Within DD-PBE0 on HSE06 geometries, the B-S pair (B(Al)–S(N)) in wurtzite aluminum nitride (charge 0, spin 1/2, about Cs symmetry, nucleus: Al with 4 N at 1.87 to 1.93 Å, 3.09 Å from the atom with the most spin, mean of 2 alike) (remark: this charge is never the stable one; the sign means little, as η is near 1) is found to have a quadrupole coupling eQVzz/h of ²⁷Al of 1.62 MHz.
The Hf-H pair (Hf(Al)–Hᵢ) in alpha-aluminum oxide (charge -1, spin 1/2, about C1 symmetry, nucleus: Al with 6 O at 1.83 to 1.98 Å, 3.66 Å from the atom with the most spin) was studied in HSE, where its quadrupole coupling eQVzz/h of ²⁷Al equals -3.19 MHz, its field-gradient asymmetry η equals 0.83, its net spin on the atom (in its Voronoi cell) equals 0.004 electrons, its net s spin on the atom (in its PAW sphere) equals 0.002 electrons and its net p spin on the atom (in its PAW sphere) equals 0.001 electrons.